Crystal, Space group, System, Functional, Remark, Result
α-Al2O3, R-3c, "N on O's site next to Zn on Al's site, charge +1, spin 1/2, about C1 symmetry, nucleus: Al with 6 O at 1.83 to 1.99 Å, 2.87 Å from the atom with the most spin", HSE06, this charge is never the stable one; the isotropic part lacks core polarization, ²⁷Al principal hyperfine constant Aii (smallest in magnitude) 11.8 MHz; principal ²⁷Al hyperfine coupling of second-largest magnitude 12.3 MHz; aluminum-27 A-tensor principal value with the largest magnitude 18.4 MHz
amorphous In-Ga-Zn oxide (In:Ga:Zn = 5:1:6), -, "Zn atom (bonded to 5 O and 1 H; to 5 O without the defect; 1.86 Å from the defect) at interstitial H (charge -1; as H on metal; nearest metals Zn at 1.6 Å, Zn at 1.9 Å, In at 2.0 Å, Zn at 2.2 Å and In at 3.4 Å)", LAK on r2SCAN geometries, such values missed their lab check; a learned potential made the glass; usually not the lowest form at this charge, ⁶⁷Zn quadrupole coupling C_Q (eQV_zz/h) 13.4 MHz
amorphous Ga-Zn mixed oxide with a molar Ga-to-Zn ratio of 5:1, -, "O atom (neighbours Ga at 1.85 Å (which has 4 O), Ga at 1.94 Å (5 O), Zn at 2.08 Å (4 O); 2.45 Å from the defect) at interstitial H (charge -1; as H on metal; nearest metals Ga at 1.6 Å, Zn at 1.9 Å, Ga at 3.0 Å, Ga at 3.2 Å and Ga at 3.2 Å)", HSE06 on r2SCAN geometries, such values missed their lab check; a learned potential made the glass; usually not the lowest form at this charge, ¹⁷O QCC (C_Q) 4.91 MHz; electric-field-gradient (EFG) asymmetry η 0.73
ordered Hf0.5Zr0.5O2, Pc, "substitutional Sc on the Hf site paired with substitutional N on the O site, polar orthorhombic phase, Hf and Zr in alternate (001) planes, charge +1, spin 1/2, on the O site with 2 Hf and 1 Zr at a mean 2.11 Å, about C1 symmetry, nucleus: N with 1 O at 1.39 Å, 1 Sc at 2.08 Å and 1 Zr at 2.21 Å, part of the defect and with the most spin", HSE06, -, isotropic part of the nitrogen-14 hyperfine tensor 29.0 MHz; dipolar hyperfine coupling T of ¹⁴N (A∥ = A_iso + 2T) 39.7 MHz; CQ(¹⁴N) -7.28 MHz; EFG asymmetry (Vxx − Vyy)/Vzz 0.49; Voronoi atomic spin population ρ 0.777 electrons; l = 0 projected spin population in the atom's PAW sphere 0.020 electrons
aluminum nitride, -, "substitutional Si on the Al site paired with substitutional B on the Al site, charge -1, C1 symmetry, atom: the defect's Si, with 4 N as neighbours", r²SCAN, -, on-site IFC along the stiffest principal axis (rest of the lattice fixed) 40.8 eV/Å²; self-force constant along the middle principal axis with the rest of the lattice frozen 29.6 eV/Å²; lowest eigenvalue of the single-atom Hessian (all other atoms frozen) 28.4 eV/Å²
polar orthorhombic hafnium oxide, Pca21, "substitutional F on the O site paired with substitutional Al on the Hf site, charge -1, spin 1/2, on the O site with 3 Hf at a mean 2.10 Å, about C1 symmetry, nucleus: Hf with 6 O at 2.05 to 2.38 Å and 1 F at 2.47 Å, with the most spin", r2SCAN on HSE06 geometries, "hardly checked against measurements for such a metal; this charge is never the stable one; the electron may be partly the host's own; the orbital term is left out, and may be large; the isotropic part lacks core polarization", ¹⁷⁷Hf Fermi contact hyperfine interaction 11.6 MHz; ¹⁷⁷Hf dipolar HFC A_dip (A∥ = A_iso + 2A_dip) 5.09 MHz
clean nickel (111) surface, -, "ordered monolayer of the alcohol C4H10O (R-OH → RO* + ½ H2, R = butyl), 5.5 molecules per square nanometre, with 2 in the computational cell", rev-vdW-DF2, this kind of calculation missed its lab check; such tilts were far too large, mean chain tilt from the substrate normal 27.5 degrees
*SiH2I → *SiH2 + *I over Mo(111), -, -, harmonic transition-state theory on RPBE//rev-vdW-DF2, "no saddle, as the path falls straight to the products; a reactant or product has no intact minimum", log10 of the backward rate constant in site⁻¹ s⁻¹ at 300 °C and unit coverages -3.5
"bare Si(100), with buckled dimers (p(2×2))", -, "one impact of a neutral 50 eV Ar atom, incident at 55° from the normal, on a line that passes 1.52 Å from Si 0.7 Å below the top and 1.34 Å from Si 1.4 Å below the top, slab at 0 K, depths below the host's highest atom, negative above it", r2SCAN molecular dynamics, "one trajectory, not a mean", instantaneous separation r between the projectile and its nearest neighbour at 290.8 fs 3.99 angstrom
Cl on O's site in a stack of monoclinic HfO2(010) between TiN(001) electrodes with 3.7 more O per nm², -, "10.2 Å from the electrode's outer plane at interface 1, in the monoclinic HfO2, at a site bonded to 3 Hf, 9.4×10¹³ per cm²", r²SCAN, one site in one model, "defect charge state with EF aligned to the electrode Fermi level 1 e; number of electrons the electrode gains from the defect, from Bader analysis 0.62; net atomic charge of Cl from Bader analysis -0.69 e; d(Cl–Hf), shortest bond of the Cl atom 2.400 angstrom"
gas-phase dissociative ionization e⁻ + PMe2(NiPr2) → PMe2⁺ + NiPr2 + 2 e⁻, -, -, r2SCAN-D4//ωB97X-D3(BJ), not checked against measurements, thermodynamic energy threshold E_thr at 0 K 10.60 eV
ordered Mg0.75Cd0.25Te, P-43m, "substitutional Ta on the Mg site, alloy with ordered site occupancies, growth conditions best suited to forming the defect, μ_Ta − μ_Ta(elemental) = -0.09 eV, μ_Mg − μ_Mg(elemental) = -1.42 eV", r2SCAN+rVV10 with HSE06 band edges, not checked against measurements, ΔEf(q = +2) with the Fermi energy at the VBM 0.25 eV; ΔEf(q = +1) with the Fermi energy at the VBM 0.99 eV; ΔEf(q = 0) with the Fermi energy at the VBM 3.23 eV; ΔEf(q = -1) with the Fermi energy at the VBM 5.80 eV; ΔEf(q = -2) with the Fermi energy at the VBM 8.89 eV; midgap formation energy 2.37 eV
*BH2F → *BHF + *H over Rh(100), -, -, r2SCAN+rVV10//rev-vdW-DF2, "the same calculation in rev-vdW-DF2 missed its lab check; no saddle, as the path falls straight to the products; further bonds break past the saddle", "energy of the highest point on the proposed path relative to the adsorbed reactant 0.00 eV; barrier along the proposed path, relative to the gas-phase reactant -0.14 eV"
"threefold-coordinated Ge with two Si and one Ge neighbours and an unpaired dangling bond, near SiO2 on relaxed Si0.25Ge0.75(001)", -, "1.4 Å into the Si0.25Ge0.75 from interface 1, total charge 0, reaction: Ge• + NH3 → Ge-NH2 + H", LC-ωPBE, "one path at one site in one model; the bonds that change differ from those named; the released atom ends up bonded, not free; an end point may not be fully relaxed; the products have a lower arrangement; not checked against measurements", EFS relative to neutral DB + NH3(g) 0.86 eV
amorphous In-Zn oxide (In:Zn = 1:2), -, "O atom (bonded to 2 In and 2 Zn; 2.72 Å from the defect) at an O vacancy holding one H (charge +1; as H on metal; the missing O was bonded to 1 In and 3 Zn; nearest metals Zn at 1.7 Å, Zn at 2.0 Å, Zn at 2.3 Å, In at 2.8 Å and In at 3.1 Å)", HSE06 on r2SCAN geometries, such values missed their lab check; a learned potential made the glass; includes a lasting rearrangement of the glass, ¹⁷O QCC (C_Q) 2.77 MHz
fluorine at the coincidence-site-lattice interface between copper (111) and tantalum-terminated rock-salt TaN(111), -, "1 solute per 0.72 nm², 13:9 surface unit cell match, twist angle 13.9°, TaN strain -2.3% and -2.3%", r²SCAN, "this method missed its lab check; an idealized interface, with no sites tried inside the TaN; the partner has distorted; the conductor would break within itself first", "Rice-Wang change in work of separation per solute atom, solute on the TaN fracture surface (negative if embrittling) -2.89 eV; solute effect on work of separation, ΔW_sep per unit area, solute on the TaN cleavage surface -0.64 J m⁻²"
additional O atom in a-Ni50Zr50, -, "averaged over cells, tunneling neglected", RPBE + harmonic transition-state theory on rescaled r2SCAN geometries and vibrations, "not checked against measurements; a site's energy may be too low, if the glass itself settled; a most stable site has a host atom moved to another place, and a lower one may have been missed; for H in metallic glasses such barriers are mostly above the measured ones; a learned potential made the glass; may be off by several orders of magnitude", log10 of the diffusion coefficient in m²/s at 25 °C -33.3; log10 of the diffusion coefficient in m²/s at 100 °C -28.0; log10 of the diffusion coefficient in m²/s at 400 °C -18.4
ordered Ga0.5Al0.5Sb, P-4m2, "substitutional Re on the Ga site, ordered structure, atoms exchanged with the bulk elements", HSE06, a hybrid suits this metal reservoir poorly; not checked against measurements, midgap formation energy 3.69 eV; equilibrium charge state for a mid-gap Fermi level 0.00 e; ΔEf(q = +1) with the Fermi energy at the VBM 3.57 eV; ΔEf(q = 0) with the Fermi energy at the VBM 3.69 eV
"layered hexagonal AlN co-doped with 16.7 cat% Zn and 16.7 cat% Hf, held flat", -, "Al32Zn8Hf8N48 SQS supercell, one configuration, coherent with wurtzite (0001) at +3% biaxial strain", r2SCAN+rVV10, not checked against measurements, lattice constant a 3.310 angstrom; lattice parameter c 4.445 angstrom
Al3Pt2, P-3m1, "unsupported 0.52-nm-thick nanosheet with (0001) faces, made, 5 atomic layers thick, Al surface and Pt subsurface layers on each side, 0.97 Å apart before relaxation", PBEsol on rescaled r2SCAN geometries, -, Fermi-level DOS per atom 0.312 states/(eV atom)
amorphous In-Ga-Zn oxide (In:Ga:Zn = 2:3:1), -, "Ga atom (neighbours O at 1.78, 1.81 and 1.90 Å; H at 1.67 Å; nearest metal Ga at 3.09 Å; 1.67 Å from the defect) at an O vacancy holding one H (charge +1; as H on metal; the missing O was bonded to 2 In and 1 Ga; nearest metals Ga at 1.9 Å, In at 1.9 Å, In at 2.5 Å, Ga at 2.9 Å and Zn at 3.0 Å)", LAK ΔSCF on r2SCAN geometries, "not checked against measurements; a learned potential made the glass; without the cell's charged background, about 0.2 eV higher per unit of positive charge", Ga 2p core-level binding energy shift relative to the Ga average in the defect-free film 0.49 eV
AlN (P63mc) with Si on 1.39% of the Al sites (6.7×10²⁰ cm⁻³), -, "periodic array of neutral dopants, at the undoped r2SCAN lattice, site symmetry m, no spin-orbit coupling", TASK on r2SCAN geometries, "not checked against measurements; another form is close in energy, and other methods may prefer it", "calculated mean energy of the majority-spin in-gap impurity band above the valence band maximum 4.59 eV; calculated lowest energy of the dopant-induced majority-spin band in the gap, referenced to the top of the valence band 4.52 eV; calculated majority-spin in-gap impurity band maximum above the valence band edge 4.62 eV; fractional occupancy f of the majority-spin impurity band within the gap 100 %; dopant (Si) contribution to the spin-majority defect band in the gap 20 %; contribution from the neighbours of Si to the impurity band in the band gap (majority spin) 32 %"
monoclinic gallium oxide, -, "missing Ga atom paired with substitutional Mg on the Ga site, 4-fold O-coordinated Ga site (mean distance 1.84 Å) and 6-fold O-coordinated Ga site (mean distance 2.00 Å), total magnetic moment 2 μB for q = -2 and 1 μB for q = -3, metastable configuration for q = -3", HISS, "the pair isn't bound at some charges; the host also self-traps holes; its two charges lie on unlike sites; such barriers missed their lab check, and real ones can be far lower", Marcus activation energy for hole capture by the defect in charge state -3 0.63 eV
"OH-terminated α-cristobalite SiO2(101), 4.9 single SiOH/nm²", -, "reaction O-H* + Co(acac)2 → O-Co(acac)* + Hacac (first ligand exchange), cell cross-section 1.63 nm² parallel to the surface", RPBE//r2SCAN+rVV10, r2SCAN+rVV10 missed its lab check on barriers, "activation energy with respect to the adsorbed reactant 0.48 eV; backward barrier from the adsorbed products 0.01 eV; maximum uphill energy along the full pathway through desorption, from any state to any later one 1.01 eV"
"Ir(111), with a quarter layer of O in fcc hollows (2×2)", -, "O atom (in OS; bonded to S) of reacted SOCl2 (split into ClOS (on Ir and O) and Cl (on Ir)), coverage 0.98 per nm²", PBEsol ΔSCF on r2SCAN+rVV10 geometries, other products may be lower, "O 1s core-level binding energy (CLBE, Fermi-level reference, aligned to one measured peak) 530.81 eV"
tungsten diselenide, -, "W primary knock-on atom (PKA), 2H stacking, CN = 6 (Se), 150-atom cell, 0 K, cell parameters from r2SCAN+rVV10, launched in the [0.69 0.31 -1 -0.51] direction, 31° off the nearest bond, miss distance 1.3 Å from the Se atom 2.2 Å in front, one MD trajectory, 27.1 eV PKA", r2SCAN molecular dynamics, -, E_pot(t = 9.44 fs) − E_pot(perfect crystal) 3.06 eV; E_pot(t = 14.01 fs) − E_pot(perfect crystal) 6.24 eV; E_pot(t = 19.03 fs) − E_pot(perfect crystal) 9.18 eV; E_pot(t = 28.01 fs) − E_pot(perfect crystal) 8.96 eV; E_pot(t = 43.05 fs) − E_pot(perfect crystal) 8.89 eV; E_pot(t = 62.54 fs) − E_pot(perfect crystal) 14.04 eV
"Si(OEt)4 adsorbed on fluorinated bixbyite Y2O3(111), with 3.1 bridging F per nm²", -, "coverage 0.52 per nm², intact", rev-vdW-DF2//r2SCAN+rVV10, not checked against measurements, "electronic adsorption energy ΔE_ads, exothermic negative -2.12 eV"
a-InGaZnO4 terminated by OH at an areal density of 6.9 nm⁻², -, "band of the O-H stretch of hydrogen-bonded OH bonded to two Zn (mixed with the O-H stretch of hydrogen-bonded OH bonded to In and Zn; one mode per cell) at the reacting site before the step O-H* + O-SiH2(NEt2)* → (O)2SiH2* + HNEt2 (earlier: SiH2(NEt2)2 binds at O-H and loses NEt2 as HNEt2), cell covering 1.2 square nanometres", r2SCAN+rVV10, "such values missed their lab check in r2SCAN+rVV10; one small patch, and a learned potential made the glass", ω_harm 3651 cm^-1; harmonic frequency of the deuterated isotopologue (D replacing H) 2659 cm^-1
amorphous In-Ga-Zn oxide (In:Ga:Zn = 1:4:1), -, "Ga atom (bonded to 4 O at 1.81 to 1.86 Å), defect-free, quenched sample 4", r²SCAN, such values missed their lab check; a learned potential made the glass, gallium-71 quadrupolar coupling C_Q -15.0 MHz; electric-field-gradient (EFG) asymmetry η 0.47
zinc-blende AlAs, F-43m, "C on As's site next to Te on As's site, in its lowest form at each charge", DD-r2SCAN, not checked against measurements, lowest eigenvalue of the elastic dipole tensor in charge state 0 (positive for lattice expansion) -9.3 eV; second-largest principal component of the elastic dipole tensor for charge state 0 (positive if the defect expands the lattice) -9.2 eV; largest eigenvalue of the defect force-dipole tensor at charge 0 (positive when the defect expands the lattice) -7.7 eV
N on Si's site with added H near the interface of nitrided SiO2 on Si(001), -, "2.6 Å deep in Si, measured from interface 1", r²SCAN, one site in one model; one charge is only metastable; the passivant doesn't stay bonded at the defect; includes a wider rearrangement of the stack; the same calculation in HSE06 missed its lab check, Fermi energy relative to the Si VBM at which charge states +2 and +1 are equally stable -0.25 eV
bare (10-10) face of hexagonal wurtzite ZnO, -, "ligand transfer O* + SOBr2 → O-SOBr* + Br*, which hands Br to a top Zn atom (originally bonded to 3 O), simulation cell with a 1.34 nm² cross-section parallel to the surface", rev-vdW-DF2//r2SCAN+rVV10, not checked against measurements; a higher saddle may lie on the way; a lower path may exist; other bonds change too; the saddle covers only a later part of the step, activation energy from the initial state 0.05 eV; ETS relative to the separated reactants -2.69 eV